Simulation summary

At the r²SCAN level, La2Ni2O5 (P42/m) shows a calculated band-gap energy of 1.03 eV. According to MS-B86bl, Ir2Pt (I4/mmm) has a calculated band-gap energy of 0.00 eV. According to HISS, an orthorhombic Sr2OTe(010) slab (Cmcm) (14.6 Å film) has a calculated band-gap energy of 1.63 eV. According to HSE06, the (10-10) surface of RhCu5 (R32) (7.6 Å film) has a calculated band-gap energy of 0.00 eV. According to HSE06+D3, In2Al2Ga2Te5Se (Cm) has a calculated band-gap energy of 1.76 eV. According to HSE06, a slab cut parallel to the (11-20) plane of RbNaTlBi (about 11 Å thick (on the ordered crystal's own axes), with Li for the outermost Na) has a calculated band-gap energy of 1.05 eV. According to LDA, a L12 Fe3Ge(111) slab (8.3 Å film) has a calculated band-gap energy of 0.00 eV. According to HSE06, triclinic Ca5In (P-1) has a calculated band-gap energy of 0.00 eV. At the HSE06 level, a slab cut parallel to the (100) plane of TiMo2Al2 (about 10 Å thick (on the ordered crystal's own axes), with Co for the outermost Al) shows a calculated band-gap energy of 0.00 eV. According to HSE06, orthorhombic MnFe2Co8Ni (Cmm2) has a calculated band-gap energy of 0.00 eV. According to HISS, the (110) surface of RbAgC2 (P4/mmm) (9.5 Å film) has a calculated band-gap energy of 3.93 eV. At the HSE06 level, the (100) surface of FeCo8 (I4/mmm) (3.7 Å film) shows a calculated band-gap energy of 0.00 eV. According to HSE06, a monoclinic Fe2Co3Ni4(001) slab (C2/m) (10.5 Å film) has a calculated band-gap energy of 0.00 eV. According to MS-B86bl, a monoclinic In2Sn(100) slab (C2/m) (10.0 Å film) has a calculated band-gap energy of 0.00 eV. At the r²SCAN level, a slab cut parallel to the (0001) plane of lanthanum (about 15 Å thick, with Ca for the outermost La) shows a calculated band-gap energy of 0.00 eV. According to r2SCAN+D3(BJ), monoclinic ordered Sc2Se1.5Te1.5 (C2/m) has a calculated band-gap energy of 0.59 eV. According to HISS, Mo4Se6TeS (P1) (remark: doubtful) has a calculated band-gap energy of 0.30 eV. According to HISS, a rhombohedral BaIrGa2(10-10) slab (R-3m) (12.3 Å film) has a calculated band-gap energy of 0.00 eV. At the LDA level, tetragonal ordered In0.75Ga0.25N (I-42m) (remark: doubtful: the gap is so narrow that the bands may be crossed or inverted) shows a calculated band-gap energy of 0.09 eV. At the HISS level, a rhombohedral ordered Cd0.8Zn0.2S(11-20) slab (R3m) (4.0 Å film) shows a calculated band-gap energy of 3.61 eV. According to PBEsol, the (010) surface of InAlBSb3 (Imm2) (6.2 Å film) has a calculated band-gap energy of 0.00 eV. At the HSE06 level, BaSr2Pd (Cmcm) shows a calculated band-gap energy of 0.00 eV. At the EV93 level, tetragonal SrCaAg (I4mm) shows a calculated band-gap energy of 0.00 eV. At the HSE06 level, a monoclinic Pd4AuIn(100) slab (C2/m) (8.4 Å film) shows a calculated band-gap energy of 0.00 eV. At the r²SCAN level, a trigonal LiBaAlF6(11-20) slab (P312) (10.3 Å film) shows a calculated band-gap energy of 6.98 eV. According to r2SCAN+SOC, a tetragonal Y4SiSe3(100) slab (I4/mmm) (5.7 Å film) has a calculated band-gap energy of 0.00 eV. At the LDA level, trigonal ScGaAl2O6 (P-3m1) shows a calculated band-gap energy of 3.39 eV. According to HISS+SOC, the (010) surface of Rb2CdSbH (P21/m) (7.1 Å film) has a calculated band-gap energy of 1.61 eV. At the r2SCAN+SOC level, a tetragonal SrMgAg(100) slab (P4/nmm) (11.3 Å film) shows a calculated band-gap energy of 0.00 eV. At the vdW-DF level, a sheet of ScTaS4 (P2/m) (3 layers) shows a calculated band-gap energy of 0.26 eV. At the HSE06 level, a cubic Ca2AuGa(110) slab (Fm-3m) (5.1 Å film) shows a calculated band-gap energy of 0.00 eV. According to HSEsol, a tetragonal Zr8Au(001) slab (I4/mmm) (6.3 Å film) has a calculated band-gap energy of 0.00 eV.